DFT results

| compound | space group | theory | density of states N(E) averaged over approximately E_F ± 0.4 eV [states/eV per atom] | Hill shear modulus [GPa] | modulus of elasticity (Hill average) [GPa] | C11 [GPa] | C12 [GPa] | C13 [GPa] |
|---|---|---|---|---|---|---|---|---|
| Pu3Cd intermetallic | P4mm | PBEsol | 2.521 | 28.15 | 75.66 | 136.3 | 71.92 | 74.03 |